r2SCAN+rVV10//rev-vdW-DF2 run on CH2NH adsorbate on D0₂₃-type ZrAl3(110), Al termination (remark: the same calculation in rev-vdW-DF2 missed its lab check) finished: adsorbate binding energy (negative = attractive) = -1.92 eV, formation energy (gas-phase references: CH4, NH3, H2) = 0.77 eV
r²SCAN run on Ar diffusion along the Σ5(310)[001] STGB in fcc Rh (remark: this method missed its lab check) finished: Ar_Rh–V_Rh pair migration barrier along [001] = 2.04 eV, Ar_Rh–V_Rh pair migration barrier along [1-30] = 2.19 eV, Ar interstitial(cy) migration barrier along [1-30] = 1.66 eV
optB88-vdW//rev-vdW-DF2 run on HCOOH* → HCOO* + H* on Ru(0001) at a precoverage of 1.3 COD per nm², 1.59 nm² cell, cod: 1,5-cyclooctadiene (remark: the same calculation in rev-vdW-DF2 missed its lab check on clean surfaces' barriers; any barrier to entering the layer is left out) finished: ETS − E(gas-phase reactant) = -0.55 eV
r2SCAN on HSE06 geometries run on beta-gallium oxide, Ca replacing Ga, charge +1, spin 1, on the Ga site with 6 O at a mean 2.00 Å, about C1 symmetry, nucleus: O with 2 Ga at 1.88 Å and 1 Ca at 2.24 Å, 3.45 Å from the atom with the most spin (remark: in a test radical the isotropic part was over 25% off the all-electron value) finished: isotropic ¹⁷O hyperfine constant A_iso = -48.6 MHz, uniaxial hyperfine constant b of the oxygen-17 nucleus (A∥ = a + 2b) = -41.1 MHz
r²SCAN run on orthorhombic silicon carbodiimide nitride (Si2CN4) in Aea2, Mn replacing Si finished: nearest-neighbor Mn-N distance (charge state +1) = 1.74 Å, Mn off-site displacement, q = +1 = 0.03 Å, nearest-neighbor Mn-N distance (charge state 0) = 1.84 Å, Mn off-site displacement, q = 0 = 0.16 Å, nearest-neighbor Mn-N distance (charge state -1) = 1.91 Å, Mn off-site displacement, q = -1 = 0.23 Å
r2SCAN+rVV10 run on hydrogen-terminated germanium (111) with one Ge-H bond per top-layer atom, etch step (*Ge)GeF3 → *GeF + GeF2(g) (GeF2 leaving; once the site has reacted with 2 HF), 1.25 nm² cell (remark: its k-points omit Γ, so the gap may be too wide; may include the relief of strain in an etched pit) finished: E_HOMO of the reacted slab (E_vac = 0, any gas product removed) = -4.88 eV, E_LUMO − E_vac of the slab (after the step, any gaseous product desorbed) = -3.28 eV
ωB97X-D3(BJ) run on gaseous Nb(iPr)Cl4⁻, doublet, anion of: tetrachloro(isopropyl)niobium finished: max. bond angle Cl-Nb-Cl = 179 degrees
GGA-PBEsol run on HfO2:(Sc,W) in the polar Pca2₁ phase, on 6.25% and 3.12% of cation sites respectively, stress-free, one quasi-random Hf29Sc2WO64 cell, uniform polarization reversal with oxygen crossing the cation planes, through Pbcm (remark: not checked against measurements) finished: ferroelectric switching energy barrier = 165.9 meV per formula unit, energy of the switched state referenced to the as-built state, dopants staying on the same sites = 1.4 meV per formula unit, ½ΔP on switching, c-axis component = 68.4 μC cm⁻²
RPBE on r2SCAN+rVV10 geometries run on HfN(110)/wz-AlN(0001)/HfN(110) stack in short circuit, 8 cation planes thick, rock-salt HfN strained to fit the film, abrupt single-domain model (remark: the same calculation in r2SCAN+rVV10 missed its lab check; includes any change in the interface's bonding) finished: switching-induced shift of the electron injection barrier (P away from minus toward the electrode) = 1.02 eV
r²SCAN run on amorphous In-Zn-O with In:Zn = 1:1, O atom (bonded to 3 In and 1 Zn; 2.88 Å from the defect) at interstitial H (charge -1; as a hydroxyl; nearest metals In at 2.5 Å, In at 2.5 Å, In at 2.7 Å, Zn at 2.8 Å and In at 2.9 Å) (remark: not checked against measurements; a learned potential made the glass; it may ionize in a larger cell; metals trap two of the electrons, and in HSE06 such forms are almost never as stable as charge +1; without the cell's charged background, about 0.2 eV higher per unit of positive charge; with the core hole its sign may differ) finished: initial-state O 1s core-level binding energy shift relative to the O average in the defect-free film = 0.07 eV, initial-state contribution to the O 1s binding energy shift, referenced to the same atom with no defect present = 0.06 eV
r2SCAN ΔSCF on r2SCAN+rVV10 geometries run on pristine Mo(110), N atom (bonded to 2 C and Zr, and to Mo of the surface; one of 3 alike) of intact adsorbed Zr(NEtMe)4, coverage 0.65 per nm² (remark: its lab check passed, but had no case like this) finished: N 1s core-level binding energy (CLBE, Fermi-level reference, aligned to one measured peak) = 398.55 eV
DD-PBE0 on HSE06 geometries run on rutile titanium dioxide, vanadium replacing Ti, charge 0, spin 1/2, about C2v symmetry (remark: its structure isn't quite that of the measured centre) finished: N↑ − N↓ summed over all O atoms = -0.01 electrons, N↑ − N↓ summed over all Ti atoms = 0.06 electrons, N↑ − N↓ summed over all V atoms = 0.95 electrons
r2SCAN on HSE06 geometries run on monoclinic HfO2 in P21/c, Se on O's site, charge +1, spin 1/2, on the O site with 3 Hf at a mean 2.08 Å, about C1 symmetry, nucleus: Hf with 6 O at 2.04 to 2.19 Å and 1 Se at 2.49 Å, 2.49 Å from the atom with the most spin (remark: this charge is never the stable one) finished: ∫(ρ↑ − ρ↓) dV over the atom's Voronoi cell = -0.005 electrons
r²SCAN run on amorphous In-Ga-O with In:Ga = 1:1, O atom (bonded to 1 In and 2 Ga at 1.87 to 2.17 Å), defect-free, quenched sample 7 (remark: such values missed their lab check; a learned potential made the glass) finished: nuclear quadrupole coupling constant C_Q of ¹⁷O = -3.93 MHz, quadrupolar asymmetry parameter ηQ = 0.66
r2SCAN-D4//ωB97X-D3(BJ) run on gas-phase ion-pair formation e⁻ + Cu(nacnac)(N2) → Cu(N2)⁻ + nacnac⁺ (rearranged) + e⁻, nacnac: N,N'-dimethyl-2,4-pentanediiminato (remark: not checked against measurements) finished: reaction threshold energy from thermochemistry at 0 K = 7.89 eV
ωB97X-D3(BJ) run on gas-phase oxygen transfer Ir(EtCp)(CO) + N2O → IrO(EtCp)(CO) + N2 finished: r(Ir–O) for the bond formed in the first product = 1.78 Å, Mayer bond order of the new Ir-O bond in the first product = 1.59, Hirshfeld charge q(Ir) in the first product = 0.23 e
HISS run on non-defective Al–O bond near the interface of amorphous Al2O3 on the SnO(001) surface, 0.4 Å into the amorphous Al2O3 from interface 1, total charge 0, reaction: Al-O + HF → Al-F + H-O (remark: one path at one site in one model; the bonds that change differ from those named; an end point may not be fully relaxed; may include a change elsewhere in the stack; not checked against measurements) finished: energy of the final state with respect to the neutral site plus free HF = -0.76 eV
DD-PBE0 on HSE06 geometries run on β-Si3N4 in P63/m, Cd on Si's site, charge -1, spin 1/2, about Cs symmetry, nucleus: N with 2 Si at 1.73 Å and 1 Cd at 2.14 Å, with the most spin finished: isotropic hyperfine parameter A_iso of ¹⁴N = 25.9 MHz, dipolar hyperfine coupling T of ¹⁴N (A∥ = A_iso + 2T) = 36.5 MHz, ¹⁴N nuclear quadrupole coupling constant = 4.83 MHz, ∫(ρ↑ − ρ↓) dV over the atom's Voronoi cell = 0.752 electrons
PBEsol on HSE06 geometries run on gallium arsenide (GaAs), Pd replacing Ga, charge -1, spin 1, about C3v symmetry, nucleus: Ga with 4 As at 2.45 to 2.47 Å, 3.95 Å from the atom with the most spin, mean of 6 alike (remark: the ground state is unsure; sensitive to the k-mesh; the isotropic part lacks core polarization) finished: isotropic hf interaction constant a of ⁶⁹Ga = 27.4 MHz, ⁶⁹Ga anisotropic hyperfine parameter b (A∥ = a + 2b) = 2.71 MHz
r2SCAN+rVV10 run on hexagonal La2O3(0001) hydroxylated to 10.0 OH/nm², reaction O-AlMe(OiPr)* + H2O → O-Al(OH)(OiPr)* + CH4 (co-reactant's ligand exchange; following O-H* + AlMe2(OiPr) → O-AlMe(OiPr)* + CH4; the grafted Al is bonded to one O and one OH of the surface), 1.20 nm² cell (remark: this method missed its lab check on barriers) finished: Ea (relative to the adsorbed state) = 1.10 eV, energy of the transition state above the separated reactants = 0.30 eV, Ea,rev (from adsorbed products) = 2.12 eV
r2SCAN+rVV10 run on non-crystalline Zr2Al2O7, reaction Al-O + HCl → Al-Cl + H-O of one molecule with one Al-O bond, at one 1.81 Å bond picked as typical, with the attacked Al bonded to 5 O, and the leaving O to 1 Al and 2 Zr at angles of 101° and 125° to the bond (remark: this method missed its lab check on reaction energies; a learned potential made the glass; other bonds change too; the search is unsure in glasses with a metal; the molecule falls apart with no barrier; the attacked bond doesn't fully break) finished: ΔrG at 25 °C and gas partial pressures of 1 bar each = 2.25 eV, ΔrG at 400 °C and gas partial pressures of 1 bar each = 2.87 eV, ΔrG at 900 °C and gas partial pressures of 1 bar each = 3.68 eV
RPBE//rev-vdW-DF2 run on Al(CH3)2Cl adsorbed on Al-terminated RuAl(100) precovered with 2.5 Me-amd per nm², 1.61 nm² cell, Me-amd: N,N'-dimethylacetamidinate (remark: the same calculation in rev-vdW-DF2 missed its lab check on clean surfaces) finished: adsorbate binding energy (negative = attractive) = 0.64 eV
r²SCAN run on hexagonal Ta2AlC in P6_3/mmc, V_C–Cl complex, Cl next to 6 Ta and 6 C (remark: rough, from a coarse k-mesh) finished: Ω_rel = 7.5 Å^3
CCSD(T)//ωB97X-D3(BJ) run on the gas-phase dissociation Ir(CO)(PMe3) → Ir(CO) + PMe3 (remark: not checked against measurements) finished: energy required to break the bond at T = 0 K = 2.34 eV
HSE06 ΔSCF on r2SCAN geometries run on monoclinic zirconia, Al replacing Zr adjacent to Si replacing Zr, charge -1, atom: Al with 6 O at 1.86 to 2.00 Å, part of the defect (remark: such values missed their lab check, which had only other elements) finished: Al 2p XPS chemical shift vs. Al on the Zr site (q = -1) = -0.21 eV
LAK on r2SCAN geometries run on amorphous In-Zn-O with In:Zn = 5:1, O atom (bonded to 4 In; 3.12 Å from the defect) at interstitial H (charge -1; as a hydroxyl; nearest metals Zn at 2.4 Å, In at 2.6 Å, In at 2.9 Å, In at 3.0 Å and In at 3.0 Å) (remark: such values missed their lab check; a learned potential made the glass; the structure isn't a minimum in HSE06; it may ionize in a larger cell; metals trap two of the electrons, and in HSE06 such forms are almost never as stable as charge +1; includes a lasting rearrangement of the glass) finished: nuclear quadrupole coupling constant C_Q of ¹⁷O = -1.85 MHz
r2SCAN with HSE06 band edges run on c-boron nitride, Pd replacing B, with the pure elements as reservoirs (remark: not converged with the cell's size; not checked against measurements) finished: formation energy (EF = Eg/2) = 11.98 eV, favored charge state for the Fermi level at the gap center = 0.00 e
LAK ΔSCF on r2SCAN geometries run on a-In–Ga–Zn–O with cation ratio In:Ga:Zn = 1:3:6, Zn atom (with a share of the trapped electrons; neighbours O at 1.95, 2.15 and 2.17 Å; nearest metal Zn at 2.40 Å; 1.77 Å from the defect) at an O vacancy holding one H (charge -1; as H on metal; the missing O was bonded to 4 Zn; nearest metals Zn at 1.6 Å, Zn at 1.8 Å, Zn at 1.8 Å, Zn at 2.3 Å and Zn at 3.1 Å) (remark: not checked against measurements; a learned potential made the glass; metals trap two of the electrons, and in HSE06 such forms are almost never as stable as charge +1; without the cell's charged background, about 0.2 eV higher per unit of positive charge) finished: Zn 2p binding energy relative to the average for zinc in the defect-free film = 0.18 eV
ωB97M-V/SMD//B3LYP-D4 run on first intermediate of F⁻ attack on the Si-N bond of the silicon nitride cluster model Si(OH)3-NHSi(NH2)3 in aqueous solution, 3 further explicit waters, etchant at 1 mol/L, associative path; at this point: adduct finished: WBI(Si–N_leaving) = 0.73, IAO-derived charge of the silicon center = 1.85 e, IAO charge on the leaving N = -1.20 e, Si–F Wiberg index for the newly created bond = 0.39
HSE06 on r2SCAN geometries run on amorphous Ga-Zn-O with Ga:Zn = 2:1, O atom (bonded to 2 Ga and 1 Zn; 3.18 Å from the defect) at interstitial H (charge -1; as a hydroxyl; nearest metals Ga at 2.4 Å, Zn at 2.5 Å, Ga at 2.7 Å, Zn at 2.8 Å and Ga at 2.9 Å) (remark: such values missed their lab check; a learned potential made the glass; metals trap two of the electrons; includes a lasting rearrangement of the glass; the sign means little, as η is near 1) finished: nuclear quadrupole coupling constant C_Q of ¹⁷O = 5.30 MHz
r²SCAN run on cubic cobalt aluminide (CoAl) in Pm-3m, in compression along [111], other stresses relaxed finished: strain perpendicular to both the compression axis and [1-10] at 0.8% axial shortening = 0.1 %, strain perpendicular to both the compression axis and [1-10] at 2% axial shortening = 0.4 %, strain perpendicular to both the compression axis and [1-10] at 4% axial shortening = 0.7 %, strain perpendicular to both the compression axis and [1-10] at 6% axial shortening = 1.1 %, strain perpendicular to both the compression axis and [1-10] at 8% axial shortening = 1.4 %, strain perpendicular to both the compression axis and [1-10] at 10% axial shortening = 1.8 %
r2SCAN ΔSCF on r2SCAN+rVV10 geometries run on NH2-terminated GaN(0001) with NH3 replacing NH2 on one in four of the top Ga atoms, C atom (in C5HF6O2, which has no bond to the surface; bonded to O and 2 C; one of 2 alike) of reacted hexafluoroacetylacetone (enol) (split into C5HF6O2 (with no bond to the surface) and H (on N)), coverage 0.95 per nm² (remark: not checked against measurements; the slab has an unscreened polarization field; other products may be lower) finished: core-level C 1s binding-energy shift (relative to C bonded to O and 2 C in gaseous Hhfac, a mean over 2 such atoms) = -3.31 eV, initial-state part of the C 1s shift (relative to C bonded to O and 2 C in gaseous Hhfac, a mean over 2 such atoms) = -2.14 eV, final-state (screening) part of the C 1s shift (relative to C bonded to O and 2 C in gaseous Hhfac, a mean over 2 such atoms) = -1.17 eV